First-principles data

methylated a-SiO2 representing SiOCH, with surface densities of 2.8 nm⁻² for Si-CH3 and 1.4 nm⁻² for OH, reaction O-[C4H12NSi]* + MoO2Cl2 → O-MoOCl2(O[C4H12NSi])* at a full inhibitor layer of bis(dimethylamino)dimethylsilane (bound by SiMe2(NMe2)2 + H* → SiC4H12N* + C2H7N; 0.7 per nm²), lateral cell area: 1.45 nm² / rev-vdW-DF2//r2SCAN+rVV10 (remark: not checked against measurements; from a constrained structure, not a true saddle; one patch of a glass that a learned potential made; the slab may have a lower form) / transition-state energy relative to the separated reactants 1.36 eV / reaction barrier from the adsorbed state 1.79 eV